First-principles data

compound; space group; case; method; remark; result; observed
beta-MgPd3; Pm-3m; -; r2SCAN meta-GGA; doubtful; mean Fermi velocity 3.708 10⁵ m/s; -
hexagonal close-packed lanthanum; -; -1.5% (10-10) biaxial strain; PBEsol+SOC; doubtful; mean Fermi velocity 2.917 10⁵ m/s; -
Ag1 Co2 Ta1; P4/mmm; same cell size and shape as TaRuCo2; DFT (PBE); -; "mean Fermi velocity 2.724 10⁵ m/s; largest spin moment on one atom 0.000 μB"; -
Ag; Fm-3m; at 1.5 GPa; AM05; -; "mean Fermi velocity 14.20 10⁵ m/s; Drude plasma energy (mean over directions) 9.271 eV; resistivity times mean free path, ρλ (mean over directions) 8.270 10⁻¹⁶ Ω m²"; Ag (Fm-3m) at ambient pressure: plasma energy = 9 eV
L21 ZrAu2In; -; -; DFT-LDA; doubtful; mean Fermi velocity 7.117 10⁵ m/s; -
Ga3 Ta1; I4/mmm; same cell size and shape as TaAl3; DFT (PBE); doubtful; mean Fermi velocity 3.646 10⁵ m/s; -
TiP (titanium phosphide); P63/mmc; -; DFT (PBE); doubtful; mean Fermi velocity 3.246 10⁵ m/s; -
HfBr2 (hafnium dibromide); Fm-3m; -; DFT (PBEsol); doubtful; mean Fermi velocity 2.109 10⁵ m/s; -
Si3 V1; I4/mmm; -; r2SCAN meta-GGA; doubtful; mean Fermi velocity 3.643 10⁵ m/s; -
L12 Ag3Mg; Pm-3m; -; r2SCAN meta-GGA; -; "mean Fermi velocity 13.47 10⁵ m/s; Drude plasma energy (mean over directions) 8.980 eV; resistivity times mean free path, ρλ (mean over directions) 8.594 10⁻¹⁶ Ω m²"; -
Ca1 Cu1 S2; P4/mmm; -; PW91; -; mean Fermi velocity 7.118 10⁵ m/s; -
Ag1 Ru3; P4/mmm; -; DFT-LDA; doubtful; mean Fermi velocity 3.803 10⁵ m/s; -